r2SCAN+D3(BJ) run on monoclinic ordered InSe₀.₇₅S₀.₂₅ (Pm) finished: directional harmonic mean hole mass ⟨1/mh*⟩⁻¹ = 0.252 m_0
DFT (PBE) run on KNO3 (R3m), (11-20) surface, 8.3 Å film finished: electron affinity χ = 3.0 eV
DFT (PBE) run on tetragonal Hg₂Mg(100) surface (I4/mmm), 5.9 Å slab (remark: doubtful) finished: density of states within about 0.2 eV of the Fermi energy = 0.554 states/eV per atom
DFT (r2SCAN) run on Al3PAs2 (P3m1), (11-20) surface, 7.9 Å film finished: ⟨dNN⟩ = 2.381 Å, film thickness t from the outermost nuclear positions = 6.502 Å, shortest interatomic distance d_min = 2.315 Å
DFT (PBEsol) run on IrPtSi2 (Pmn21), (100) surface, 3.5 Å film finished: work function φ = 4.7 eV
DFT (r2SCAN) run on elemental silicon-XII, substitutional As impurity (AsSi) (site 1 of 2), 1 out of 32 (remark: doubtful) finished: energy of substitution = 0.5 eV
DFT (PBE) run on tetragonal AlHf₂ (I4/mcm) finished: density of states within about 0.4 eV of the Fermi energy = 0.990 states/eV per atom
MACE-MPA-0 (machine-learned potential) run on monoclinic ordered W₀.₅Mo₀.₅ (P2₁/m) finished: ΔEf = 0.0 eV per atom
PBE+D3(BJ) run on rhombohedral HfNPPb (R3m), 2D sheet, number of layers: 3 (remark: doubtful) finished: work function φ = 5.0 eV
PBE+D3 run on wurtzite magnesium telluride, Bi replacing Te (BiTe), -0.5% biaxial strain in the (0001) plane, 1/18 doping finished: calculated maximum gap around the Fermi energy = 1.793 eV, calculated highest occupied to lowest unoccupied eigenvalue gap = 0.000 eV; vs measured: undoped MgTe (β, wurtzite, P63mc): band gap = 3.49 eV (direct)
DFT (PBE) run on hexagonal columbium carbide(112̄0) surface (P6₃/mmc), 6.2 Å slab finished: density of states within about 0.2 eV of the Fermi energy = 0.436 states/eV per atom
r2SCAN+rVV10 run on trigonal C₃NbTaV (P3m1) finished: density of states within about 0.4 eV of the Fermi energy = 0.418 states/eV per atom
DFT (PBEsol) run on tetragonal BaCaO₈W₂ (I4̄), In replacing Ca (InCa), 1 out of 4 finished: total spin magnetic moment of the cell = 1 μB, largest atomic spin magnetic moment = 0.274 μB
DFT (r2SCAN) run on monoclinic AsPSnZn (Cc), neutral P vacancy defect (VP), periodic cell with 32 atoms finished: average outward displacement of the defect's nearest neighbors = 0.064 Å, maximum host-atom displacement = 0.499 Å
optB88-vdW run on monoclinic PtS₂Se₂Zr (Pm), 2D sheet, number of layers: 2 finished: calculated minimum vertical band gap = 0.466 eV
PET-OMat-S (machine-learned potential) run on In8PSb7 (P1), neutral Sb vacancy (site 5 of 7), 32-atom cell, from the pure elements finished: E_form = 1.9 eV
DFT (r2SCAN) run on cubic LiNb (Pm3̄m) finished: atomic volume = 15 A^3/atom
DFT (r2SCAN) run on monoclinic GeO₁₅Sn₂W₃ (Cm) (remark: doubtful: it includes the strain energy of another functional's geometry) finished: ΔEf = -1.9 eV per atom
PET-OMat-S+D3(BJ) (machine-learned potential) run on trigonal BInPSb (P3m1) finished: atomic volume = 22 A^3/atom
DFT (PBEsol) run on Fe4Ni, (001) film, about 7 Å thick, with Ru for the outermost Fe finished: net spin moment = 1.4 μ_B/atom
DFT (PBEsol) run on IrInBi (F-43m), (110) surface, 9.1 Å film (remark: doubtful: it includes the strain energy of another functional's geometry) finished: surface energy σ = 0.9 J m-2
DFT (PBE) run on trigonal Ag₂IrMn₉N₃ (P3̄m1) finished: atomic volume = 13 A^3/atom
PET-OMat-S (machine-learned potential) run on trigonal ordered AlAs₀.₅Sb₀.₅(112̄0) surface (P3m1), 4.2 Å slab finished: surface energy σ = 0.5 J m-2
DFT-LDA run on 2H-WSSe (P63mc), sheet, 2 layers (remark: doubtful) finished: valence band maximum below the vacuum level = 5.9 eV
PET-OMat-S (machine-learned potential) run on trigonal CoNiPt (P3m1) finished: bulk modulus B = 208 GPa
r2SCAN+D3(BJ) run on rhombohedral ordered GaTe₀.₅Se₀.₅ (R3m) finished: unit cell dimension a = 3.922 Å, unit cell dimension c = 24.66 Å, calculated density = 5.249 g/cm³, ⟨dNN⟩ = 2.495 Å, mean spacing of neighbouring layers = 8.218 Å
MS2 run on cubic H₆Mg₂Os (Fm3̄m) finished: calculated maximum gap around the Fermi energy = 3.585 eV, calculated highest occupied to lowest unoccupied eigenvalue gap = 3.585 eV
DFT (PBE) run on monoclinic S₄SnTi (P2/m), 2D sheet, number of layers: 2 (remark: doubtful) finished: density of states within about 0.2 eV of the Fermi energy = 0.142 states/eV per atom
DFT-LDA run on rhombohedral diantimony tritelluride (R3̄m), 2D sheet, number of layers: 2 finished: cleavage energy Ecl = 0.3 J m-2
DFT (PBE) run on CoNi₃Pt₂, (100) slab, thickness ≈ 13 Å, indices referred to the ordered cell, Ru substituted for the outermost Pt finished: ⟨dNN⟩ = 2.513 Å, thickness t measured between outermost atomic centres = 10.47 Å, distance from a substituted site to the nearest host atom in the film = 2.497 Å
revPBE+D3 run on trigonal GeMg₄O₈Si (P3m1), neutral O vacancy defect (VO) (site 3 of 4), relative to the pure elements, supercell of 28 atoms (remark: doubtful: it includes the strain energy of another functional's geometry) finished: E_form = 6.0 eV
DFT-LDA run on zinc-blende AlAs (F-43m), (110) surface, 8.0 Å film finished: valence band maximum below the vacuum level = 5.6 eV; vs measured: AlAs (F-43m): ionisation energy = 6 eV